Calculated properties

Within PBEsol, an ordered alloy with vanadium at a site fraction x = 1/16 on the tungsten sublattice of tungsten (W) [Im-3m] (neutral W15V cell of symmetry Pm-3m, in tension along [100], other stresses relaxed) (remark: not checked against measurements; earlier instabilities weren't tested; too small to tell from the k-mesh's error) is found to have a change in the ideal tensile strength from the pure host's of 1.8 %.